Calculated properties

compound; symmetry; functional; enthalpy of formation [eV/atom]
Li2HF; C2/m; PBEsol; -1.69